Computed values

NaGa2PaI8 (P2/m) | r2SCAN+rVV10 | magnitude of the Ga quadrupole coupling constant 19.7 MHz | highest NQR transition frequency for Ga 9.97 MHz
NaBiCu2O4 (P4/nmm) | r2SCAN+U | magnitude of the Bi quadrupole coupling constant 483 MHz | highest NQR transition frequency for Bi 80.6 MHz | main component Vzz of the EFG tensor at Cu -5.57 ×10²¹ V/m² | asymmetry parameter η of the Cu EFG tensor 0.16 | magnitude of the Cu quadrupole coupling constant 29.6 MHz | highest NQR transition frequency for Cu 14.9 MHz